First-principles data

[AM05] Bi2RuFeO6 (space group #12), 3 GPa: net spin moment = 0.45 Bohr magnetons per atom
[DFT-PBEsol] SnZnSeTe (space group P3m1): formation enthalpy = -0.29 eV/atom
[DFT (LDA)] La2SiGe (space group #31): near-Fermi-level density of states (DOS, window half-width ≈ 0.2 eV) = 0.873 states/eV per atom
[PBE+D3(BJ)] HfVSe4 (space group #12): net spin moment = 0.19 Bohr magnetons per atom
[GW (G₀W₀@PBEsol)] rock-salt BaO: calculated band-gap energy = 3.37 eV; vs measured: band gap = 3.8 eV
[DFT-PBE] Ta4NbMoC2N4 (space group #156): formation enthalpy = -0.83 eV/atom
[DFT-PBEsol] Ge5Si (space group #44), (001) in-plane biaxial strain of +1%, no out-of-plane cell relaxation (remark: without LO-TO splitting): highest-frequency Γ mode without LO–TO splitting = 379 cm^-1
[PBE+D3(BJ)] orthorhombic SiS2 (space group Ibam), +1.6% biaxial strain in the (001) plane: minimum optical phonon frequency ω_min at the Γ point (imaginary modes negative) = 74.71 cm^-1, ε_∞ (isotropic average) = 4.111, static refractive index n(0) averaged over directions = 2.027